* Zn4Cd3O7 (Cm), magnesium-on-zinc substitution (Mg_Zn) (site 1 of 4), 1 out of 12: DFT-r2SCAN energy of substitution -2.44 eV
* LiNbO3-type ReLiO3, neutral lithium-on-rhenium antisite defect (Li_Re), 40-atom cell, μi = μi(pure element): DFT-r2SCAN E_form -2.28 eV
* MnMgCs2Cl6 (I4/mmm), tellurium-on-chlorine substitution (Te_Cl), 1 out of 18: mBEEF maximum site-projected spin moment 4.588 Bohr magnetons
* NiIr4 (I4/m): DFT-HSE06 computed band gap Eg 0.00 eV
* Na4GaI5 (C2/m), (100) surface, 19.7 Å film: DFT-r2SCAN surface formation energy 0.30 J/m2
* Co3ZrSc2 (110) surface (P4/mmm), 8.8-Å-thick slab: DFT-PBEsol density of electronic states g(E) within roughly 0.2 eV on either side of the Fermi level 0.736 states/eV per atom, maximum site-projected spin moment 0.000 Bohr magnetons
* BaLi4As2 (10-11) surface (R-3m), 11.4-Å-thick slab: DFT-r2SCAN IP 3.13 eV
* Ta3TiZrSi4 (P2_1): r2SCAN+SOC (remark: doubtful: it includes the strain energy of another functional's geometry) enthalpy of formation -0.78 eV atom⁻¹
* Ti6Al2N (P-3m1), Ga substituting for Al, 1 in 6: r2SCAN+SOC energy of substitution -0.22 eV
* Ba2WO5 (Pnma), Pb substituting for W, 1 in 4: DFT-HSE06 (remark: doubtful: it includes the strain energy of another functional's geometry) energy of substitution 8.94 eV
* ordered InAs0.2Sb0.8 (Cm), neutral missing indium atom (v_In) (site 2 of 5), 30-atom cell, μi = μi(pure element): DFT (LDA) (remark: doubtful: it includes the strain energy of another functional's geometry) E_form 2.71 eV
* Zr2Al4C5 (R-3m), gold-on-zirconium substitution (Au_Zr), 1 out of 8: DFT-PBEsol density of electronic states g(E) within roughly 0.4 eV on either side of the Fermi level 0.220 states/eV per atom